First-principles data

compound  symmetry  case  functional  result
Bi5 Sn2 Sr4  P-1  -  DFT (LDA)  density of states within about 0.4 eV of the Fermi level 0.462 states/eV per atom
Co1 Ni1 Pd1  P3m1  -  DFT-PBEsol  formation energy 0.08 eV/atom
Bi2 Hg1 Sn2  P-1  (001) surface, 17.2 Å film  DFT-HSE06  calculated band gap 0.00 eV
H3 Lu3 Se2 Te1  R32  -  PET-OMAD-S (machine-learned potential)  bulk modulus 82 GPa